Computed values

r²SCAN run on BaAg2CuF6 (space group No. 14) (remark: has imaginary modes) finished: maximum imaginary frequency in the phonon spectrum (given as negative) = -53 cm-1, upper limit of the phonon spectrum = 505 cm-1, highest LO phonon frequency at Γ = 505 cm-1
r2SCAN+rVV10 run on TlSnBr3 (space group No. 161) (remark: has imaginary modes) finished: maximum imaginary frequency in the phonon spectrum (given as negative) = -9 cm-1, upper limit of the phonon spectrum = 181 cm-1
r²SCAN run on TlSbF6 (space group No. 166) (remark: has imaginary modes) finished: maximum imaginary frequency in the phonon spectrum (given as negative) = -45 cm-1, upper limit of the phonon spectrum = 674 cm-1, highest LO phonon frequency at Γ = 672 cm-1
r2SCAN+U+rVV10 run on In2CrF4 (space group No. 10) (remark: has imaginary modes) finished: maximum imaginary frequency in the phonon spectrum (given as negative) = -289 cm-1
r2SCAN+U run on Ti3GeO7 (space group P21/m) (remark: has imaginary modes) finished: maximum imaginary frequency in the phonon spectrum (given as negative) = -160 cm-1, upper limit of the phonon spectrum = 980 cm-1, highest LO phonon frequency at Γ = 959 cm-1
r²SCAN run on KGd(SeO4)2 (space group No. 164) (remark: has imaginary modes) finished: maximum imaginary frequency in the phonon spectrum (given as negative) = -43 cm-1, upper limit of the phonon spectrum = 987 cm-1, highest LO phonon frequency at Γ = 984 cm-1
r²SCAN run on InNbB2O6 (space group No. 31) (remark: has imaginary modes) finished: maximum imaginary frequency in the phonon spectrum (given as negative) = -36 cm-1, upper limit of the phonon spectrum = 1521 cm-1, highest LO phonon frequency at Γ = 1521 cm-1
r2SCAN+rVV10 run on BaYS2F (space group No. 123) (remark: has imaginary modes) finished: maximum imaginary frequency in the phonon spectrum (given as negative) = -47 cm-1, upper limit of the phonon spectrum = 545 cm-1, highest LO phonon frequency at Γ = 518 cm-1